CuIn (#12) was studied in DFT (r2SCAN), where its absorption cross section per unit volume of a small sphere in water from 400 to 700 nm equals 10 μm²/μm³ and its absorption cross section per unit volume of a small sphere in water from 700 to 1350 nm equals 3.5 μm²/μm³. Within DFT (r2SCAN), Ac4AgO7 (C2/m) is found to have an absorption cross section per unit volume of a small sphere in water from 400 to 700 nm of 3.2 μm²/μm³ and an absorption cross section per unit volume of a small sphere in water from 700 to 1350 nm of 9.7 μm²/μm³. Ca2Pt2AsP (Pmc21) was studied in DFT (r2SCAN), where its absorption cross section per unit volume of a small sphere in water from 400 to 700 nm equals 9.5 μm²/μm³ and its absorption cross section per unit volume of a small sphere in water from 700 to 1350 nm equals 1.4 μm²/μm³. Within DFT (r2SCAN), Ba2Pd5Au12 (#166) is found to have an absorption cross section per unit volume of a small sphere in water from 400 to 700 nm of 18 μm²/μm³ and an absorption cross section per unit volume of a small sphere in water from 700 to 1350 nm of 6.5 μm²/μm³. Ti2TaZnC (P4/mmm) was studied in DFT (r2SCAN), where its absorption cross section per unit volume of a small sphere in water from 400 to 700 nm equals 11 μm²/μm³ and its absorption cross section per unit volume of a small sphere in water from 700 to 1350 nm equals 4.1 μm²/μm³. Within DFT (r2SCAN), Hf3IrGa3 (#63) is found to have an absorption cross section per unit volume of a small sphere in water from 400 to 700 nm of 18 μm²/μm³ and an absorption cross section per unit volume of a small sphere in water from 700 to 1350 nm of 5.6 μm²/μm³. Hf2Al (#194) was studied in DFT (r2SCAN), where its absorption cross section per unit volume of a small sphere in water from 400 to 700 nm equals 12 μm²/μm³ and its absorption cross section per unit volume of a small sphere in water from 700 to 1350 nm equals 4.8 μm²/μm³. Rh2Pt2Cu (#12) was studied in DFT (r2SCAN), where its absorption cross section per unit volume of a small sphere in water from 400 to 700 nm equals 9.0 μm²/μm³ and its absorption cross section per unit volume of a small sphere in water from 700 to 1350 nm equals 1.6 μm²/μm³.